| Formula | Symmetry | Method | Result |
|---|---|---|---|
| C17H11NdO11 | P-1 | r2SCAN+rVV10 | electron mass (at 9° from [11−1]) 8.3 m_e; electron mass (at 19° from [1−1−1]) 9.1 m_e; electron mass (at 24° from a) 21 m_e |
| MoTl2F5 | C2/c | r2SCAN+U | electron density of states mass 0.94 m_e; effective density of conduction states at 300 K 2.3e+19 per cm³; distance to the next conduction band of its spin 0.38 eV; hole mass 10 m_e; hole density of states mass 14 m_e; effective density of valence states at 300 K 1.4e+21 per cm³ |
| Zr2Ni6Ge | P-3m1 | r2SCAN | bulk modulus 186 GPa |
| In5Ru2Y4 | P2/m | r2SCAN | shear modulus 21.9 GPa; Young's modulus 58.8 GPa; Poisson ratio 0.34; density 7.08 g/cm³; hydrostatic bulk modulus 56.6 GPa; universal anisotropy index 5.3 |
| OsEu6O12 | R-3 | r2SCAN | states at the Fermi level 0.71 per eV per atom |
| C11H18CdO10 | P-1 | r2SCAN+rVV10 | bulk over shear modulus 2.80; longitudinal sound speed 4.09 km/s; transverse sound speed 2.01 km/s; mean sound speed 2.26 km/s; Debye temperature 324 K; minimum lattice thermal conductivity 1.0 W/(m K) |
| CuBiO2 | R-3m | r2SCAN | mean Bader charge (Bi) 1.94 e; mean Bader charge (Cu) 0.57 e; mean Bader charge (O) -1.25 e |
| ZnFeSb6 | C2/m | r2SCAN+rVV10 | states at the Fermi level per eV per atom of its element (Fe 3d) 1.21; states at the Fermi level per eV per atom of its element (Zn 3d) 0.037; states at the Fermi level per eV per atom of its element (Sb 5s) 0.038; states at the Fermi level per eV per atom of its element (Sb 5p) 0.37 |
| C18H18N8Pd | P-1 | HSE06 | calculated band gap 3.27 eV |
| Al4AgCa2Si3 | P-4m2 | r2SCAN | volume 19.7 Å³ per atom |
| Cu2Rh2Fe | R-3m | r2SCAN | unscreened plasma energy of free electrons 4.86 eV; plasmonic quality −ε1/ε2 at 633 nm 0.07; sunlight absorbed by an opaque piece 35 %; daylight through a 10 nm film 15 %; width of hyperbolic range 0.00 eV; mean interband ε2 from 800 to 2500 nm 41 |
| AuKO | I4/mmm | r2SCAN | r2SCAN gap without the coupling 1.83 eV |
| Ba4Y2Cu6O13 | Fmmm | r2SCAN | formation energy -2.09 eV per atom |
| C8H8Cu3Na2O16 | P-1 | r2SCAN+U+rVV10 | mean Bader charge (Na) 0.90 e; mean Bader charge (Cu) 1.25 e; mean Bader charge (H) 0.09 e; mean Bader charge (C) 1.70 e; mean Bader charge (O) -1.25 e |
| Ti4Mo2Si5 | Ibam | r2SCAN | permittivity at 633 nm (ε1) 7.9; permittivity at 633 nm (ε2) 20 |
| Cs2Sc2TiS6 | C2/m | r2SCAN+rVV10 | volume 26.1 Å³ per atom |